{"formula": "splitting of CH2CH(CH2)NC(CH3)NC(CH2)CH2* into CH3CNCH(CH2)CH2* and CH2C(CH2)N* on the NiAl(100) surface with aluminum as the outermost layer", "xc": "rev-vdW-DF2", "length of the breaking N-C bond in the transition state [angstrom]": 1.81, "ν_imag of the transition state (magnitude, slab frozen) [1/cm]": 307, "transition-state net Bader charge of the adsorbate [e]": -4.56, "ΔE_ZPE‡ for the forward reaction [eV]": -0.09}